Computed values

ZrNbSi (P-62m) by hybrid DFT (HSE06) → N(E) within ~0.2 eV of E$_F$ 0.817 states/eV per atom
Ge1 Hf3 Si2 Zr3 (P$\bar{6}$2m, hexagonal) by DFT (r2SCAN) → N(E) within ~0.2 eV of E$_F$ 0.490 states/eV per atom, polycrystalline shear modulus in the Voigt-Reuss-Hill approximation 77.90 GPa, Young's modulus (Voigt–Reuss–Hill average) 196.2 GPa, elastic stiffness c11 240.5 GPa, elastic stiffness c12 84.13 GPa, elastic stiffness c13 95.49 GPa
Ir1 O6 P1 Rb1 (P312, trigonal) by OFR2 → N(E) within ~0.2 eV of E$_F$ 0.544 states/eV per atom, near-E$_F$ spin polarization 28.55 %, maximum spin magnetic moment on a single atom 0.600 μ_B
Co2 Fe4 Mn1 Pt1 (I4/mmm, tetragonal) by rMS-RPBEl → N(E) within ~0.2 eV of E$_F$ 0.545 states/eV per atom, near-E$_F$ spin polarization -30.85 %, maximum spin magnetic moment on a single atom 2.836 μ_B
LaCoSn6 (P4/mmm), at 1 GPa by optB86b-vdW → N(E) within ~0.2 eV of E$_F$ 0.793 states/eV per atom
As1 Ga2 P1 (P4/mmm, tetragonal) by vdW-DF3-opt2 → N(E) within ~0.2 eV of E$_F$ 0.495 states/eV per atom, mean Fermi velocity ⟨v$_F$⟩ 7.591 10⁵ m/s
Mn3 P4 (Immm, orthorhombic) by DFT (r2SCAN) → N(E) within ~0.2 eV of E$_F$ 0.494 states/eV per atom, near-E$_F$ spin polarization -3.32 %, maximum spin magnetic moment on a single atom 3.934 μ_B
Ba2 Ni3 Pt1 (R$\bar{3}$m, rhombohedral) by DFT (r2SCAN) → N(E) within ~0.2 eV of E$_F$ 0.460 states/eV per atom, polycrystalline shear modulus in the Voigt-Reuss-Hill approximation 25.53 GPa, Young's modulus (Voigt–Reuss–Hill average) 69.70 GPa, elastic stiffness c11 119.7 GPa, elastic stiffness c12 65.33 GPa, elastic stiffness c13 70.07 GPa